r2SCAN+U predicts that Ca2MnSbO6 (P-1) has a magnetic moment of 0.00 μ_B/atom.
r2SCAN predicts that SrPd2Zn5 (Immm) has a cell volume per atom of 18.4 Å3/atom.
r2SCAN gives Ba3(VO)2(PO4)4 (P-1) a shear modulus of elasticity of 34.3 GPa, an elastic modulus of 86.0 GPa, a Poisson's ratio ν of 0.25, a ρ of 4.03 g cm⁻³, a bulk modulus (K) of 55.9 GPa and a universal elastic anisotropy index of 0.57.
r2SCAN gives Mg3ZnIn2 (P4/mmm) a worst-axis resistivity scaling figure of merit ρ_0 × λ of 8.83 ×10⁻¹⁶ Ω m².
HSE06 predicts that Ba2Ni2ClF7 (P21/m) has a calculated band gap of 5.80 eV.
HSE06 predicts that TiCrIrAl (F-43m) has a calculated band gap of 0.00 eV.
r2SCAN gives TaMoCo6 (Pmm2) a zz component of the Ta electric-field-gradient tensor in its principal axis system of -3.45 ×10²¹ V/m², a Ta quadrupolar asymmetry parameter η_Q of 0.73, a Ta quadrupolar coupling magnitude of 265 MHz, a highest Ta NQR frequency of 53.5 MHz, a zz component of the Mo electric-field-gradient tensor in its principal axis system of -1.19 ×10²¹ V/m² and a Mo quadrupolar asymmetry parameter η_Q of 0.63.
r2SCAN+rVV10 predicts that NaAgHgBr4 (Imma) has a ΔH_f of -0.84 eV/atom.
r2SCAN predicts that Sc2SbO (Pmmn) has a Fermi-level density of states g(E_F) in the presence of SOC of 0.40 per eV per atom.
r2SCAN+rVV10 predicts that TlMnGaSe3 (P21/m) has a ΔH_f of -0.67 eV/atom.
r2SCAN gives Sc2MnRh3 (P-3m1) a μ_Sc of -0.09 μ_B and a μ_Mn of 4.04 μ_B.
r2SCAN gives La2MnPd3Sb4 (P-4m2) a largest spin magnetic moment in an atom-centered sphere of 4.00 μ_B.
r2SCAN predicts that Nb2WRh (P4/mmm) has a density of states at the Fermi energy of 0.82 per eV per atom.
r2SCAN+U predicts that Mg2Nb2MoO8 (C2/c) has an electron effective mass for density of states calculations of 7.7 mₑ, a N_c at 300 K of 5.4e+20 per cm³, an energy separation to the next conduction band of the same spin of 0.00 eV, an energy offset to the CBM of the other spin channel of 0.12 eV, an effective mass of holes of 5.0 mₑ and a hole density-of-states effective mass of 3.5 mₑ.
r2SCAN predicts that NaLiZn2F6 (C2/c) has an electron effective mass for density of states calculations of 0.66 mₑ, a N_c at 300 K of 1.4e+19 per cm³, an energy separation to the next conduction band of 2.79 eV, an effective mass of holes of 4.1 mₑ, a hole density-of-states effective mass of 6.8 mₑ and a valence-band effective DOS at 300 K of 4.5e+20 per cm³.
r2SCAN predicts that Sc4FeIn3 (P4/mmm) has a magnetic moment of 0.00 μ_B/atom.
r2SCAN+rVV10 predicts that Rb3La2NpSe6 (C2/m) has a ΔH_f of -1.99 eV/atom.
r2SCAN predicts that Ag12Au3In (P4/mmm) has an unscreened Drude plasma frequency ħω_p of 7.42 eV, a minimum unscreened plasma energy over polarizations of 7.24 eV, a −ε′/ε″ (633 nm) of 3.9, a solar absorptance of an opaque sample of 12 %, a fraction of daylight transmitted by a 10-nm-thick film of 48 % and a spectral width of the hyperbolic regime of 0.00 eV.
HSE06 gives CsU2O6 (Imma) a calculated min. direct gap of 2.88 eV.
r2SCAN gives Sc5Hf5Ge6 (Amm2) a worst-axis resistivity scaling figure of merit ρ_0 × λ of 42.8 ×10⁻¹⁶ Ω m².
r2SCAN gives RhVO4 (I41md) an electron effective mass for density of states calculations of 2.6 mₑ, a N_c at 300 K of 1.1e+20 per cm³, an energy separation to the next conduction band of 0.10 eV, an effective mass of holes of 1.2 mₑ, a hole density-of-states effective mass of 1.9 mₑ and a valence-band effective DOS at 300 K of 6.5e+19 per cm³.
r2SCAN gives Pd2HfGe (Cmcm) a cell volume per atom of 16.5 Å3/atom.
r2SCAN+U predicts that Na2UO2(BO3) (Cmcm) has an electron effective mass for density of states calculations of 11 mₑ, a N_c at 300 K of 9.3e+20 per cm³, an energy separation to the next conduction band of the same spin of 0.17 eV, a hole density-of-states effective mass of 43 mₑ, a valence-band effective DOS at 300 K of 7e+21 per cm³ and a splitting between the top valence band and the next same-spin band of 1.42 eV.
r2SCAN+rVV10 predicts that YBi2 (I4/mcm) has a CIELAB lightness L* of 77, a CIELAB a* of 0.00, a color parameter b* of 0.00 and a CIELAB chroma C* of 0.00.